DFT results

According to r2SCAN+rVV10, copper thiophosphate (Cu<sub>3</sub>PS<sub>4</sub>) (#31) has a crystal density of 4.29 g/cm³, a signed distance to the hull of all other phases (positive above) of -70 meV per atom and a cohesive energy of 3.91 eV atom⁻¹.
According to r2SCAN+rVV10, Al<sub>2</sub>GeS<sub>4</sub> (#79) has a crystal density of 2.80 g/cm³, a signed distance to the hull of all other phases (positive above) of 108 meV per atom and a cohesive energy of 4.29 eV atom⁻¹.
At the r2SCAN level, La<sub>2</sub>Al<sub>12</sub>H (#38) (NM calculation) shows a crystal density of 3.60 g/cm³, a cohesive energy of 3.75 eV atom⁻¹ and an electronic DOS g(E<sub>F</sub>) of 0.478 per eV per atom.
Experimentally, BeTe (F-43m) has a density of 5.1 g/cm³ (zincblende) and a cohesive energy of 661 kJ/mol (heats of formation). According to r2SCAN, zinc-blende beryllium telluride has a crystal density of 5.01 g/cm³, a signed distance to the hull of all other phases (positive above) of -465 meV per atom and a cohesive energy of 3.50 eV atom⁻¹.
At the PBE level, Ba<sub>2</sub>NbMo<sub>3</sub>P<sub>4</sub> (#132) shows a crystal density of 6.08 g/cm³, a signed distance to the hull of all other phases (positive above) of 50 meV per atom, a cohesive energy of 5.10 eV atom⁻¹ and an electronic DOS g(E<sub>F</sub>) of 0.51 per eV per atom.
At the r2SCAN+rVV10 level, ordered CuBr<sub>0.5</sub>Cl<sub>0.5</sub> (#122) shows a crystal density of 4.92 g/cm³, a signed distance to the hull of all other phases (positive above) of 55 meV per atom and a cohesive energy of 3.20 eV atom⁻¹.
According to r2SCAN+rVV10, niobium oxytrifluoride (NbOF<sub>3</sub>) (#155) has a crystal density of 3.33 g/cm³ and a cohesive energy of 5.69 eV atom⁻¹.
At the r2SCAN level, CoZnGe (P4/nmm) shows a crystal density of 7.96 g/cm³, a signed distance to the hull of all other phases (positive above) of 37 meV per atom, a cohesive energy of 3.40 eV atom⁻¹ and an electronic DOS g(E<sub>F</sub>) of 0.43 per eV per atom.
According to optB86b-vdW, CsAs<sub>4</sub>O<sub>6</sub>Br (#191) has a crystal density of 4.36 g/cm³ and a signed distance to the hull of all other phases (positive above) of -38 meV per atom.
According to r2SCAN, Mg<sub>4</sub>PtO<sub>6</sub> (#12) has a crystal density of 5.73 g/cm³, a signed distance to the hull of all other phases (positive above) of 49 meV per atom and a cohesive energy of 5.00 eV atom⁻¹.
At the r2SCAN+U level, LuNiF<sub>7</sub> (#4) (NM calculation) shows a crystal density of 5.54 g/cm³.
At the vdW-DF-cx level, barium hydride fluoride (BaHF) (#216) shows a crystal density of 4.39 g/cm³ and a signed distance to the hull of all other phases (positive above) of 34 meV per atom.
At the r2SCAN level, Tb2Ir3Si5 (Ibam) shows a crystal density of 10.40 g/cm³, a signed distance to the hull of all other phases (positive above) of -46 meV per atom and an electronic DOS g(E<sub>F</sub>) of 0.33 per eV per atom.
At the PBE level, MgScAlO4 (P2/m) shows a crystal density of 3.45 g/cm³, a signed distance to the hull of all other phases (positive above) of 31 meV per atom and a cohesive energy of 6.17 eV atom⁻¹.
At the r2SCAN level, LuNiGaGe<sub>2</sub> (#65) shows a crystal density of 8.55 g/cm³, a signed distance to the hull of all other phases (positive above) of 21 meV per atom, a cohesive energy of 4.45 eV atom⁻¹ and an electronic DOS g(E<sub>F</sub>) of 0.36 per eV per atom.
At the r2SCAN level, SrMgS<sub>2</sub> (#166) shows a crystal density of 3.28 g/cm³, a signed distance to the hull of all other phases (positive above) of 78 meV per atom and a cohesive energy of 4.35 eV atom⁻¹.
At the r2SCAN level, sodium trisilicate (Na<sub>2</sub>Si<sub>3</sub>O<sub>7</sub>) (#15) shows a crystal density of 3.31 g/cm³, a signed distance to the hull of all other phases (positive above) of 62 meV per atom and a cohesive energy of 5.74 eV atom⁻¹.
At the r2SCAN level, ThAl2Si2 (P-3m1) shows a crystal density of 5.42 g/cm³, a signed distance to the hull of all other phases (positive above) of 35 meV per atom, a cohesive energy of 4.84 eV atom⁻¹ and an electronic DOS g(E<sub>F</sub>) of 0.47 per eV per atom.
According to r2SCAN, YPt<sub>2</sub>B (#180) has a crystal density of 12.50 g/cm³, a signed distance to the hull of all other phases (positive above) of -83 meV per atom, a cohesive energy of 6.52 eV atom⁻¹ and an electronic DOS g(E<sub>F</sub>) of 0.20 per eV per atom.
At the PBE level, KLiIr<sub>4</sub>Si<sub>4</sub> (#123) shows a crystal density of 8.26 g/cm³, a cohesive energy of 5.59 eV atom⁻¹ and an electronic DOS g(E<sub>F</sub>) of 0.18 per eV per atom.
According to PBE, CsBa4Pt4Au (Cm) has a crystal density of 8.36 g/cm³, a signed distance to the hull of all other phases (positive above) of 45 meV per atom, a cohesive energy of 4.01 eV atom⁻¹ and an electronic DOS g(E<sub>F</sub>) of 0.31 per eV per atom.
At the r2SCAN level, RbAcMo<sub>2</sub>O<sub>8</sub> (#12) shows a crystal density of 4.93 g/cm³, a signed distance to the hull of all other phases (positive above) of 54 meV per atom and a cohesive energy of 5.77 eV atom⁻¹.
Experimentally, MnAs (P63/mmc) has a density of 6.18 g/cm³. At the PBE level, hexagonal manganese arsenide shows a crystal density of 6.76 g/cm³, a signed distance to the hull of all other phases (positive above) of 36 meV per atom, a cohesive energy of 3.65 eV atom⁻¹ and an electronic DOS g(E<sub>F</sub>) of 0.69 per eV per atom.
According to r2SCAN+rVV10, TlAlF<sub>6</sub> (#148) has a crystal density of 5.85 g/cm³, a signed distance to the hull of all other phases (positive above) of 36 meV per atom and a cohesive energy of 4.38 eV atom⁻¹.
According to r2SCAN, RbLaO<sub>2</sub> (#166) has a crystal density of 5.38 g/cm³, a signed distance to the hull of all other phases (positive above) of -102 meV per atom and a cohesive energy of 5.42 eV atom⁻¹.
At the r2SCAN level, RuAl<sub>3</sub> (#136) shows a crystal density of 4.38 g/cm³, a signed distance to the hull of all other phases (positive above) of 79 meV per atom and a cohesive energy of 4.79 eV atom⁻¹.
At the r2SCAN level, AgTe<sub>3</sub> (#229) shows a crystal density of 7.13 g/cm³, a signed distance to the hull of all other phases (positive above) of 27 meV per atom, a cohesive energy of 2.43 eV atom⁻¹ and an electronic DOS g(E<sub>F</sub>) of 0.64 per eV per atom.
At the r2SCAN+rVV10 level, LiRhO2 (I41/amd) shows a crystal density of 6.26 g/cm³, a signed distance to the hull of all other phases (positive above) of 111 meV per atom and a cohesive energy of 4.62 eV atom⁻¹.
At the r2SCAN level, Li2ZnH4 (Fd-3m) shows a crystal density of 2.30 g/cm³, a signed distance to the hull of all other phases (positive above) of 26 meV per atom and a cohesive energy of 2.25 eV atom⁻¹.
According to r2SCAN+rVV10, YIr (#63) has a crystal density of 10.92 g/cm³, a signed distance to the hull of all other phases (positive above) of 77 meV per atom, a cohesive energy of 6.73 eV atom⁻¹ and an electronic DOS g(E<sub>F</sub>) of 0.24 per eV per atom.
At the PBE level, BaAu (#62) shows a crystal density of 8.12 g/cm³, a cohesive energy of 3.21 eV atom⁻¹ and an electronic DOS g(E<sub>F</sub>) of 0.65 per eV per atom.
According to r2SCAN+rVV10, PdP<sub>2</sub>O<sub>6</sub> (#53) has a crystal density of 3.74 g/cm³, a signed distance to the hull of all other phases (positive above) of -34 meV per atom and a cohesive energy of 5.07 eV atom⁻¹.